{"compound": "monoclinic HfO2", "system": "Ag_Hf, charge -2, spin 1/2, about C1 symmetry, nucleus: O with 3 Hf at 2.08 to 2.20 Å and 1 Ag at 2.13 Å, 2.13 Å from the atom with the most spin", "method": "r²SCAN on HSE06 geometries", "¹⁷O quadrupolar coupling constant CQ [MHz]": -1.37, "Voronoi spin population of the atom [electrons]": 0.079}
{"compound": "O4SiZr", "space_group": "I41/amd", "system": "F_O-H_i, charge +1, spin 1/2, about C1 symmetry, nucleus: O with 1 Si at 1.61 Å and 2 Zr at 2.21 to 2.23 Å, 2.21 Å from the atom with the most spin", "method": "r²SCAN on HSE06 geometries", "remark": "this charge is never the stable one; the sign means little, as η is near 1", "¹⁷O quadrupolar coupling constant CQ [MHz]": -2.46}